We ran DFT-r2SCAN on diffusion of the interstitial O along the coincidence interface of Al3Sc(111) with N-terminated TiN(111) (1:4 surface unit cells, twist angle 0°, in-plane strain in TiN of -3.4% and -3.4%) (remark: this method missed its lab check; an idealized interface) and found that its point-defect segregation energy from bulk Al3Sc (negative if exothermic) is -1.09 eV.